[r2SCAN meta-GGA] Mo2V2S5Te3 (P3m1, #156), neutral vanadium antisite on the molybdenum site (next to 6 Te), 36-site supercell, all Δμ = 0 relative to the elemental phases (remark: doubtful: it includes the strain energy of another functional's geometry): defect formation enthalpy ΔH_f = 0.00 eV
[r2SCAN+SOC] Y2PtAg (P4/mmm, #123), neutral point defect Ag_Pt, 32-site supercell, all Δμ = 0 relative to the elemental phases (remark: doubtful: it includes the strain energy of another functional's geometry): defect formation enthalpy ΔH_f = 1.79 eV
[WC] Ti5In2 (C2/m, #12), neutral point defect H_i, Ti-rich case, periodic cell with 28 atoms (remark: doubtful: it includes the strain energy of another functional's geometry): defect formation enthalpy ΔH_f = -1.05 eV
[HSE06 hybrid DFT] PtGeTe (P2_13, #198), neutral point defect V_Te, 24-site supercell, all Δμ = 0 relative to the elemental phases (remark: doubtful: it includes the strain energy of another functional's geometry): defect formation enthalpy ΔH_f = 2.54 eV
[r2SCAN+D3(BJ)] Cu2RhSe4 (P2/m), neutral Se vacancy (next to 2 Cu and 2 Rh), 28-atom cell, from the pure elements (remark: doubtful: it includes the strain energy of another functional's geometry): defect formation enthalpy ΔH_f = 2.14 eV
[MS-B86bl] Mg3ScNi4 (P4/mmm, #123), neutral point defect V_Ni (next to 8 Mg and 6 Ni), 32-site supercell, all Δμ = 0 relative to the elemental phases (remark: doubtful: it includes the strain energy of another functional's geometry): defect formation enthalpy ΔH_f = 0.50 eV
[GGA-PBEsol] TaMo4Si3 (C2/c, #15), neutral point defect V_Si (next to 8 Mo and 2 Si), 32-site supercell, all Δμ = 0 relative to the elemental phases: defect formation enthalpy ΔH_f = 2.66 eV
[HSE06 hybrid DFT] Ag5Cu6Al (Cm, #8), neutral point defect H_i, 36-site supercell, all Δμ = 0 relative to the elemental phases (remark: doubtful: it includes the strain energy of another functional's geometry): defect formation enthalpy ΔH_f = 0.47 eV